Compound	Symmetry	Theory	Shortest Sr nearest-neighbour distance [Å]	Longest Sr bond length in the first coordination shell [Å]
HfO6PtSr2	C2/m	HSE06	2.541	3.157